Compound; Space group; System; Functional; Net moment [μB per atom]
Ba3RuNiO7; I4mm; -; PBE+U; 0.29
zirconium nickel germanide (Zr3NiGe3); C2/m; -; PBE; 0.00
FeCo2Pt; Pmm2; +2.4% uniaxial strain along [010]; r2SCAN; 1.72
Fe6CoPt; P4/mmm; -3.6% uniaxial strain along [110]; PBEsol; 2.28